[PET-MAD-S 1.6 (machine-learned potential)] Pb2S2SnTe in No. 164, (11-20) surface plane, d_slab = 6.4 Å: surface energy = 0.50 J/m2
[r2SCAN+SOC] Cs2H2Pd in No. 58, (001) surface plane, d_slab = 10.8 Å: ionization energy = 2.85 eV
[r2SCAN+SOC] N3NbSr2 in No. 15, (001) surface plane, d_slab = 18.7 Å (remark: doubtful: it includes the strain energy of another functional's geometry): surface energy = 0.97 J/m2
[r2SCAN] AlN6Sc3Y2 in No. 5: lattice constant a = 5.631 Å, lattice constant b = 9.748 Å, lattice constant c = 5.605 Å
[DD-PBE0] Ta2O5 in Pmmn: calculated widest gap near the Fermi level = 4.183 eV, calculated gap between filled and empty levels = 4.183 eV; vs experiment: Ta2O5 (phase not stated): band gap = 3.9 eV
[PBEsol] HKSe3 in No. 2: energy of formation = -0.38 eV/atom
[r2SCAN+D4] Sr3Zn8Ga3 in P-1, neutral Zn vacancy (6-fold site), 28-atom cell: density of states within about 0.4 eV of the Fermi level = 0.401 states/eV per atom
[PBEsol] GeNbPt in No. 11, (010) surface plane, d_slab = 5.8 Å: work function = 4.68 eV
[HSE06] RbAgO2 in Cmcm, N substituting for O, 1 in 16: calculated widest gap near the Fermi level = 2.856 eV, calculated gap between filled and empty levels = 2.856 eV, net spin moment of the cell = 1 μB, largest spin moment on one atom = 0.824 μB
[r2SCAN+D3(BJ)] S4Se4Ti3Zr in No. 8: energy of formation = -1.50 eV/atom
[EAM (force field)] Cu2Pd5Ti in No. 139: volume = 14.6 Å³/atom
[optB88-vdW] Hf6InN in No. 148: calculated band gap = 0.00 eV
[HSE06] AgAuZr2 in No. 139, (100) surface plane, d_slab = 6.3 Å: calculated band gap = 0.00 eV
[HISS] K2O5S2 in No. 11, neutral V_O defect (site 1 of 3), 36 atoms per supercell: calculated widest gap near the Fermi level = 4.159 eV, calculated gap between filled and empty levels = 4.159 eV
[PBEsol] Cd6Ru in No. 225: calculated band gap = 0.00 eV
[PBEsol] AgCu2SbTe4 in No. 121, neutral V_Sb defect, 40 atoms per supercell: density of states within about 0.4 eV of the Fermi level = 0.495 states/eV per atom
[r2SCAN+SOC] Ge3SiSn6 in No. 8, neutral V_Sn defect (site 3 of 6), 30 atoms per supercell: density of states within about 0.4 eV of the Fermi level = 0.241 states/eV per atom
[HSE06] ScIn3GaN5 in Imm2, Ge substituting for In (site 1 of 3), 1 in 15: calculated widest gap near the Fermi level = 1.194 eV, calculated gap between filled and empty levels = 0.000 eV
[HISS] WMo3S2Se6 in Pmm2, Fe substituting for Mo (site 2 of 3), 1 in 6: net spin moment of the cell = 2 μB, largest spin moment on one atom = 3.328 μB
[r2SCAN+D3(BJ)] SnP2O6F2 in P-3, sheet, 1 layer: energy of formation = -2.43 eV/atom
[HSE06] Zr8C3N4 in C2/m, neutral Zr vacancy (next to 3 C and 3 N), 30-atom cell: density of states within about 0.4 eV of the Fermi level = 0.229 states/eV per atom
[HSE06] Al2As3In2P in No. 156: calculated band gap = 1.37 eV
[r2SCAN] Rb2As2SSe3 in P1, Pb substituting for As (site 1 of 2), 1 in 8: net spin moment of the cell = 1 μB, largest spin moment on one atom = 0.199 μB
[optB88-vdW] elpasolite CuF6K2Na: calculated widest gap near the Fermi level = 5.038 eV, calculated gap between filled and empty levels = 0.860 eV